{"compound": "CoCu2SiO5", "space_group": "C2/m, #12", "system": "(001) surface, top layer Cu, then 2 O, from the bulk band edges", "method": "r2SCAN+U", "ionization potential [eV]": 5.74}
{"compound": "AlCuTeSe", "space_group": "Cc, #9", "system": "(110) surface, top layer Te, then Al, from the bulk band edges", "method": "r2SCAN meta-GGA", "ionization potential [eV]": 5.23}